Mo3 N6 Ti2 Zr1 in P3m1, #156
functional: DFT-r2SCAN
formation energy: -1.0 eV/atom

As1 C1 In2 K1 in P4mm, #99
functional: DFT-PBEsol
formation energy: 0.5 eV/atom

Cu1 Mo2 Rh2 in I4mm, #107
functional: SevenNet-0 (machine-learned potential)
formation energy: -0.1 eV/atom

ordered Sc0.5Al0.5N in R-3m, #166
functional: rev-vdW-DF2
formation energy: -1.8 eV/atom

4H-SiC in P63mc, #186, started as P63mc
functional: DFT-PBE
formation energy: -0.3 eV/atom
observed: formation enthalpy -66.6 kJ/mol (4H)

O1 Zn1 in F-43m, #216
functional: DFT (LDA)
formation energy: -1.6 eV/atom
observed: O1 Zn1 (zincite, P63mc): formation enthalpy -348.3 kJ/mol (298 K)

Al1 As4 B3 in Imm2, #44
functional: PBE+D3(BJ)
formation energy: 0.6 eV/atom

ordered Na0.5Li0.5TaO3 in R3, #146
functional: DFT (LDA)
formation energy: -3.1 eV/atom

ordered Sn0.25Si0.75O2 in Immm, #71
functional: r²SCAN+rVV10
remark: doubtful: it includes the strain energy of another functional's geometry
formation energy: -2.6 eV/atom

O7 Sc2 Si1 Sn1 in Cm, #8
functional: DFT-PBE
formation energy: -2.8 eV/atom

Hf1 O6 Pb2 Ta1 in Fm-3m, #225
functional: DFT (LDA)
remark: doubtful: it includes the strain energy of another functional's geometry
formation energy: -2.7 eV/atom

Al3 Ge2 in P4/mbm, #127
functional: DFT-PBE
remark: doubtful: it relaxed to a cell whose proportions differ from the given one's by over 8%
formation energy: 0.2 eV/atom

KScSn2O6 in Amm2
functional: DFT-PBE
formation energy: -1.9 eV/atom

ordered MgS0.25Se0.25Te0.5 in Imm2, #44
functional: DFT (LDA)
remark: doubtful: it includes the strain energy of another functional's geometry
formation energy: -1.1 eV/atom

S3 Se1 Sn1 Ta1 in P3m1, #156
functional: DFT-PBEsol
remark: doubtful: it includes the strain energy of another functional's geometry
formation energy: -0.5 eV/atom

C5 Ti8 in R-3m, #166
functional: SevenNet-l3i5 (machine-learned potential)
formation energy: -0.8 eV/atom

Cr1 N1 Ti1 in P3m1, #156
functional: PET-OMat-S (machine-learned potential)
formation energy: -0.9 eV/atom

Ge1 Ni3 Pt1 Si3 in Pm, #6
functional: PW91
remark: doubtful: it includes the strain energy of another functional's geometry
formation energy: -0.4 eV/atom

ZrSi6C7 in I-4m2
functional: DFT-PBE
formation energy: -0.2 eV/atom

Ge2BiAlS5 in P3m1
functional: rev-vdW-DF2
formation energy: -0.6 eV/atom

Ge1 N4 Si2 in Cc, #9
functional: PET-OMAD-S (machine-learned potential)
formation energy: -0.8 eV/atom

Sb2Sn2O7 in Fd-3m
functional: MACE-MPA-0 (machine-learned potential)
formation energy: -1.5 eV/atom

ordered Ge0.75Si1.25C in Pm, #6
functional: DFT-r2SCAN
formation energy: 0.6 eV/atom

ordered WNbS3.5Se0.5 in Pm, #6
functional: LAK
remark: doubtful: it includes the strain energy of another functional's geometry
formation energy: -1.0 eV/atom

Au1 Na1 Se1 in P4/nmm, #129
functional: DFT-PBEsol
formation energy: -0.4 eV/atom

As2 Ga1 In2 N1 in P3m1, #156
functional: DFT-PBE
formation energy: 0.2 eV/atom

Hf1 Nb1 O7 Y2 in Cm, #8
functional: MACE-MPA-0 (machine-learned potential)
formation energy: -3.3 eV/atom

Ba3 O9 Sn1 Ti2 in Cmmm, #65
functional: DFT-r2SCAN
formation energy: -3.1 eV/atom

Ge2ZrSiO6 in Amm2
functional: r²SCAN+rVV10
remark: doubtful: it includes the strain energy of another functional's geometry
formation energy: -2.4 eV/atom

Be1 Cd2 Se3 in P3m1, #156
functional: DFT-PBE
remark: doubtful: it includes the strain energy of another functional's geometry
formation energy: -0.6 eV/atom

K1 La1 O6 Sn2 in P4/mmm, #123
functional: DFT (LDA)
formation energy: -2.5 eV/atom

C1 In1 N1 Zr1 in P4/mmm, #123
functional: AM05
formation energy: -0.2 eV/atom